When trigonal HgZn5Se4Te2 (P31m) is calculated with SevenNet-l3i5 (machine-learned potential), the volume is 26.7 Å³ per atom.
We ran r²SCAN+rVV10 on tetragonal Ti2Ru8Zn3InGa2 (I4/mmm) and found that its density of states within about 0.4 eV of the Fermi level is 0.969 states/eV per atom.
When rhombohedral As2S2Se (R-3m) (ε_biax = +1.5% in the (0001) plane) is calculated with SOGGA, the electron effective mass is 0.16 electron masses.
We ran r2SCAN meta-GGA on tetragonal HfMn2P2 (I4/mmm) and found that its formation energy is -0.69 eV per atom.
We ran PET-OMat-S (machine-learned potential) on tetragonal Mn8Ge (I4/mmm) (ε_biax = +1.6% in the (001) plane) and found that its volume is 11.3 Å³ per atom.
We ran BEEF-vdW on ScHf2TiC4 (P2/m) and found that its formation energy is -0.78 eV per atom.
When orthorhombic NbCu2CoAl2 (Pmma) (under uniaxial strain of +1% in the [010] direction) is calculated with HSE06 hybrid DFT, the volume is 13.1 Å³ per atom.
When rock-salt cobalt(II) oxide (ε_biax = +0.8% in the (110) plane) is calculated with LAK (remark: not the ground state), the density of states within about 0.2 eV of the Fermi level is 1.693 states/eV per atom, the mean Fermi velocity is 0.926 10⁵ m/s, the spin polarisation near the Fermi level is -99.96 % and the largest spin moment on one atom is 2.701 μB. When unstrained CoO (Fm-3m) is measured, the ordered moment is 3.8 μB (for Co, bulk).